Crystal, Space group, Theory, dNN(V–Cl) [angstrom], dNN(Cd–Cl) [angstrom], dNN(K–Cl) [angstrom]
KCdVCl6, Cc, r2SCAN+U+rVV10, 2.39, 2.61, 3.07